DFT results

Nb5C2 (C2/c)
functional: DFT (r2SCAN)
mean imaginary dielectric constant ε₂ due to interband transitions at wavelengths of 800 to 2500 nm: 46

Ni$_{2}$Pt$_{3}$Rh (No. 123)
functional: DFT (r2SCAN)
mean imaginary dielectric constant ε₂ due to interband transitions at wavelengths of 800 to 2500 nm: 51